Crystal; Case; Theory; Remark; Result
the reaction AlH(dmap)* → AlH* + dmap* on Cu(111); dmap: 1-dimethylamino-2-propoxide; harmonic transition-state theory on rev-vdW-DF2; "this method missed its lab check on barriers; the saddle has no imaginary mode on a rigid slab; DFT didn't follow the whole path"; "log10 of the forward rate constant in s⁻¹ (200 °C) -5.3; log10 of the forward rate constant in s⁻¹ (300 °C) -2.1; log10 of the forward rate constant in s⁻¹ (400 °C) 0.1; log10 of the backward rate constant in s⁻¹ (300 °C, per site at unit coverages) 9.8"
bare ruthenium(0001); dicarbonyl(methylcyclopentadienyl)(nitrosyl)molybdenum adsorbed, 1.01 nm² cell; transition-state theory on rev-vdW-DF2//r2SCAN+rVV10; this method missed its lab check on desorption; "Arrhenius activation energy of molecular desorption (250 °C) 4.27 eV; log10 of the rate constant of molecular desorption in s⁻¹ (150 °C) -29.6; log10 of the rate constant of molecular desorption in s⁻¹ (250 °C) -19.8; log10 of the rate constant of molecular desorption in s⁻¹ (350 °C) -13.3; log10 of the rate constant of molecular desorption in s⁻¹ (450 °C) -8.5"
perovskite BaTiO3; (110) film at 0% biaxial strain, space group R3m, pseudocubic axes a ≤ b; PBEsol on r2SCAN+rVV10 geometries; this method missed its lab check; "optical permittivity along a 5.90; optical permittivity along b 5.90; optical permittivity along c 5.91"
gaseous SnH2(AsH3); name: (arsine)dihydridotin; binary-encounter-Bethe (BEB) theory on Hartree-Fock orbitals with an ωB97M-V threshold; not checked against measurements; "electron-impact ionization rate coefficient (Maxwellian electrons, kT = 2 eV) 9.6e-16 m³/s; electron-impact ionization rate coefficient (Maxwellian electrons, kT = 3 eV) 5.5e-15 m³/s; electron-impact ionization rate coefficient (Maxwellian electrons, kT = 5 eV) 2.6e-14 m³/s; electron-impact ionization rate coefficient (Maxwellian electrons, kT = 10 eV) 1e-13 m³/s"